| formula | case | functional | SiF3 center-of-mass kinetic energy along the surface normal at 17.8 fs [eV] | SiF3 center-of-mass kinetic energy along the surface normal at 37.3 fs [eV] | SiF3 center-of-mass kinetic energy along the surface normal at 59.8 fs [eV] | SiF3 center-of-mass kinetic energy along the surface normal at 89.8 fs [eV] | SiF3 center-of-mass kinetic energy along the surface normal at 131.8 fs [eV] |
|---|---|---|---|---|---|---|---|
| H-passivated Si0.5Ge0.5(100)-2×1 (one H on every dimer atom) after an uptake of 2.4 HF/nm² | recoil ejection of SiF3 from the surface, single trajectory, recoil energy 4.088 eV, whole SiF3 group kicked along the outward surface normal, 1 Si–Ge bond to the surface, group's Si atom 1.01 Å below the topmost atom, 1.22 nm² cell, 0 K | r2SCAN molecular dynamics | 3.46 | 2.48 | 1.61 | 0.84 | 0.45 |